| Crystal | Space group | Case | Theory | Remark | Result |
|---|---|---|---|---|---|
| LaNiIn4 | Cmcm | r2SCAN structure, axes a < c < b | r2SCAN + Boltzmann transport with a constant mean free path | this method missed its lab check; a component's sign depends on the scattering that is assumed | ordinary weak-field Hall coefficient at 295 K (negative if electron-like) (field along a) -0.792 ×10⁻¹⁰ m³/C; ordinary weak-field Hall coefficient at 295 K (negative if electron-like) (field along b) 3.63 ×10⁻¹⁰ m³/C; ordinary weak-field Hall coefficient at 295 K (negative if electron-like) (field along c) 4.09 ×10⁻¹⁰ m³/C; ordinary weak-field Hall coefficient at 295 K (negative if electron-like) (averaged over directions) 2.31 ×10⁻¹⁰ m³/C |
| Y2MgCu2 | P4/mbm | r2SCAN structure | r2SCAN+SOC + Boltzmann transport with a constant mean free path | the same calculation in r2SCAN missed its lab check; the mean Hall coefficient's sign depends on the scattering that is assumed | ordinary weak-field Hall coefficient at 295 K (negative if electron-like) (field along a) -0.293 ×10⁻¹⁰ m³/C; ordinary weak-field Hall coefficient at 295 K (negative if electron-like) (field along c) 0.404 ×10⁻¹⁰ m³/C; ordinary weak-field Hall coefficient at 295 K (negative if electron-like) (averaged over directions) -0.061 ×10⁻¹⁰ m³/C |
| skutterudite RhP3 | - | r2SCAN structure | HSE06 + Boltzmann transport with a constant relaxation time | the same calculation in r2SCAN missed its lab check on Hall coefficients for a constant mean free path; its Fermi surface is small, so slight doping could change this greatly; the mean Hall coefficient's sign depends on the scattering that is assumed | ordinary weak-field Hall coefficient at 295 K (negative if electron-like) 2390 ×10⁻¹⁰ m³/C |
| FeSi-type AuBe | - | r2SCAN structure | PBEsol + Boltzmann transport with a constant mean free path | the same calculation in r2SCAN missed its lab check; the mean Hall coefficient's sign depends on the scattering that is assumed | ordinary weak-field Hall coefficient at 295 K (negative if electron-like) 4.90 ×10⁻¹⁰ m³/C |
| LuPtSn intermetallic | #189 | r2SCAN structure | PBEsol + Boltzmann transport with a constant mean free path | the same calculation in r2SCAN missed its lab check; so anisotropic that a polycrystal's value can lie far from the mean | ordinary weak-field Hall coefficient at 295 K (negative if electron-like) (field along a) 3.15 ×10⁻¹⁰ m³/C; ordinary weak-field Hall coefficient at 295 K (negative if electron-like) (field along c) 25.5 ×10⁻¹⁰ m³/C; ordinary weak-field Hall coefficient at 295 K (negative if electron-like) (averaged over directions) 10.6 ×10⁻¹⁰ m³/C |
| TiCuSi (titanium copper silicide) | #62 | r2SCAN structure, axes b < a < c | HSE06 + Boltzmann transport with a constant mean free path | the same calculation in r2SCAN missed its lab check | ordinary weak-field Hall coefficient at 295 K (negative if electron-like) (field along a) 1.08 ×10⁻¹⁰ m³/C; ordinary weak-field Hall coefficient at 295 K (negative if electron-like) (field along b) 5.45 ×10⁻¹⁰ m³/C; ordinary weak-field Hall coefficient at 295 K (negative if electron-like) (field along c) 1.89 ×10⁻¹⁰ m³/C; ordinary weak-field Hall coefficient at 295 K (negative if electron-like) (averaged over directions) 2.81 ×10⁻¹⁰ m³/C |
| m-Ni4B3 | - | r2SCAN structure, axes b < a < c | PBEsol + Boltzmann transport with a constant relaxation time | the same calculation in r2SCAN missed its lab check on Hall coefficients for a constant mean free path; a component's sign depends on the scattering that is assumed | ordinary weak-field Hall coefficient at 295 K (negative if electron-like) (averaged over directions) 0.760 ×10⁻¹⁰ m³/C |
| CsCl-type LiAg | #221 | r2SCAN structure | LAK + Boltzmann transport with a constant relaxation time | the same calculation in r2SCAN missed its lab check on Hall coefficients for a constant mean free path | ordinary weak-field Hall coefficient at 295 K (negative if electron-like) -0.684 ×10⁻¹⁰ m³/C |
| TaNiAs | Pnma | r2SCAN structure, axes b < a < c | HSE06 + Boltzmann transport with a constant mean free path | the same calculation in r2SCAN missed its lab check; a component's sign depends on the scattering that is assumed | ordinary weak-field Hall coefficient at 295 K (negative if electron-like) (field along a) 32.2 ×10⁻¹⁰ m³/C; ordinary weak-field Hall coefficient at 295 K (negative if electron-like) (field along b) 64.4 ×10⁻¹⁰ m³/C; ordinary weak-field Hall coefficient at 295 K (negative if electron-like) (field along c) 0.904 ×10⁻¹⁰ m³/C; ordinary weak-field Hall coefficient at 295 K (negative if electron-like) (averaged over directions) 32.5 ×10⁻¹⁰ m³/C |
| D019 Mg0.25Cd0.75 | - | r2SCAN structure | HSE06 + Boltzmann transport with a constant relaxation time | the same calculation in r2SCAN missed its lab check on Hall coefficients for a constant mean free path | ordinary weak-field Hall coefficient at 295 K (negative if electron-like) (field along a) 1.65 ×10⁻¹⁰ m³/C; ordinary weak-field Hall coefficient at 295 K (negative if electron-like) (field along c) 0.298 ×10⁻¹⁰ m³/C; ordinary weak-field Hall coefficient at 295 K (negative if electron-like) (averaged over directions) 1.20 ×10⁻¹⁰ m³/C |
| YCuP2 (yttrium copper phosphide) | #129 | r2SCAN structure | PBEsol + Boltzmann transport with a constant mean free path | the same calculation in r2SCAN missed its lab check; the mean Hall coefficient's sign depends on the scattering that is assumed; so anisotropic that a polycrystal's value can lie far from the mean | ordinary weak-field Hall coefficient at 295 K (negative if electron-like) (field along a) 0.024 ×10⁻¹⁰ m³/C; ordinary weak-field Hall coefficient at 295 K (negative if electron-like) (field along c) 1.65 ×10⁻¹⁰ m³/C; ordinary weak-field Hall coefficient at 295 K (negative if electron-like) (averaged over directions) 0.565 ×10⁻¹⁰ m³/C |
| A15 V3Ir | #223 | r2SCAN structure | PBEsol + Boltzmann transport with a constant relaxation time | the same calculation in r2SCAN missed its lab check on Hall coefficients for a constant mean free path; the mean Hall coefficient's sign depends on the scattering that is assumed | ordinary weak-field Hall coefficient at 295 K (negative if electron-like) -0.188 ×10⁻¹⁰ m³/C |